When the reaction Cl* + SiMe3* → SiMe3Cl (ligand's removal by a reducing agent's fragment; following SiMe3Cl → SiMe3* + Cl*; the grafted Si is bonded to three W of the surface) on pristine W(110) surface (slab model with a 1.13 nm² lateral cell) is calculated with RPBE//r2SCAN+rVV10 (remark: not checked against measurements; a higher saddle may lie on the way), the activation barrier is 1.65 eV, the reverse barrier (from the adsorbed products) is 0.58 eV and the overall barrier (largest rise from any state to a later one, desorption included) is 1.65 eV.
We ran HSE06 on polar orthorhombic (Pca21) Hf0.5Zr0.5O2 with Zn on 9.38% of the cation sites and compensating vacancies on 4.69% of the O sites (stress-free, one quasi-random Zr15Hf14Zn3O61 cell, single domain, axis 1 the long one and 3 along the polarization as counted from fluorite) (remark: not checked against measurements; linear only in small strains) and found that its elastic constant C44 is 70 GPa, its elastic constant C55 is 64 GPa and its elastic constant C66 is 81 GPa.
We ran r2SCAN-D4//ωB97X-D3(BJ) on BiCl⁻ formation by electron attachment to gas-phase BiCl2 with loss of a neutral chlorine atom (remark: not checked against measurements) and found that its thermochemical threshold energy at 0 K is 1.21 eV.
When an ordered monolayer of the phosphonic acid C2H7O3P (R-PO(OH)2 → RPO3H* + ½ H2, R = ethyl) on bare Cu(111) (3.64 molecules per nm², 1 per cell) is calculated with rev-vdW-DF2, the mean number of bonds to the surface is 3 per molecule and the mean bond length from the molecule's O to the surface's Cu is 2.16 Å.
When a single F-for-O substitution in amorphous-phase InGaZnO4 (on O site, pre-defect bond distances 1.91 Å to Zn and 2.16/2.16/2.29 Å to In, EC − EF = 0, w.r.t. ½F2 and ½O2) is calculated with HSE06 (relaxed in HSE06) (remark: a learned potential made the glass; not checked against measurements; one site in one model; includes a lasting rearrangement of the glass), the formation energy (charge -1) is 1.32 eV.
We ran r2SCAN on an interstitial hydrogen atom (H_i) in wurtzite BeO (space group P63mc) (energetically preferred configuration in each charge state) (remark: not checked against measurements) and found that its relaxation volume (charge -1, Fermi level at the valence band top) is 6.7 Å³, its relaxation volume (charge -1, Fermi level at the conduction band bottom) is -1.3 Å³, its slope of the formation energy with tensile biaxial strain in the (001) plane (charge -1, Fermi level at the valence band top) is -170 meV/% and its slope of the formation energy with tensile strain under uniaxial stress along [100] (charge -1, Fermi level at the valence band top) is -64 meV/%.
When a surface O atom (bonded to H and 2 Al; donating an H bond to O; 2.6 Å below the adsorbate-free surface's top heavy atom) beside intact adsorbed HfBr4 on amorphous Al2O3 with a surface OH density of 7.2 nm⁻² (surface coverage 0.90 nm⁻²) is calculated with PBEsol ΔSCF on r2SCAN+rVV10 geometries (remark: its lab check passed, but had no case like this; one small patch, and a learned potential made the glass; the surface is metastable, as it has a lower form; a bond of the surface opens), the core-level O 1s binding energy (from the vacuum level of the adsorbate-free surface, calibrated to one measured line) is 537.71 eV and the core-level O 1s binding-energy shift (relative to the substrate's own line) is 1.67 eV.
We ran HSE06+rVV10 on r2SCAN+rVV10 geometries on one Ta atom on free-standing monolayer 1H-WSe2 with O in place of one Se of the upper face (where it lands from above, in a periodic sheet of 81 atoms) and found that its highest filled level relative to the vacuum (on the atom's side) is -4.35 eV and its lowest empty level relative to the vacuum (on the atom's side) is -3.71 eV.
When an isolated pair of neutral Pt and Bi atoms (lowest electronic state found, head-on collision, by centre-of-mass energy) is calculated with scalar-relativistic MP2 (remark: not checked against measurements; lacks spin-orbit coupling, which matters here), the distance of closest approach (at 1 eV) is 1.946 Å, the distance of closest approach (at 3 eV) is 1.886 Å, the distance of closest approach (at 10 eV) is 1.754 Å, the distance of closest approach (at 30 eV) is 1.569 Å and the distance of closest approach (at 100 eV) is 1.315 Å.
We ran harmonic transition-state theory on r2SCAN+rVV10//rev-vdW-DF2 on the reaction Ta(HN(CH3)2)(N(CH3)2)3(NH2)* → Ta(N(CH3)2)3(NH2)* + HN(CH3)2* on N-terminated ε-TaN(10-11) (remark: the same calculation in rev-vdW-DF2 missed its lab check on barriers; only an estimate, as no saddle converged; a reactant or product has no intact minimum) and found that its log10 of the backward rate constant in s⁻¹ (300 °C, per site at unit coverages) is -13.0.
We ran LAK + Boltzmann transport with a constant mean free path on Ba4Bi3 (space group I-43d) (geometry optimized at the r²SCAN level) (remark: not checked against measurements; without dispersion, so weakly bound layers or chains may lie too far apart) and found that its transverse orbital magnetoresistance Δρ/ρ (averaged over three axes, with field times mean free path at 100 T nm) is 1.4 %, its transverse orbital magnetoresistance Δρ/ρ (averaged over three axes, with field times mean free path at 1000 T nm) is 27 %, its longitudinal orbital magnetoresistance Δρ/ρ (averaged over three axes, with field times mean free path at 100 T nm) is 0.73 % and its longitudinal orbital magnetoresistance Δρ/ρ (averaged over three axes, with field times mean free path at 1000 T nm) is 7.8 %.
When the reaction C3H7ClSi* → C3H7* + ClSi* at a full inhibitor layer of trichloro(propyl)silane (bound by Si(nPr)Cl3 → SiC3H7Cl* + 2 Cl*; 1.3 per nm²) on pristine Ru(0001) (1.57 nm² of surface per supercell) is calculated with RPBE//r2SCAN+rVV10 (remark: r2SCAN+rVV10 missed its lab check on layers' densities and losses; a higher saddle may lie on the way; an unconfirmed saddle), the activation barrier is 0.62 eV.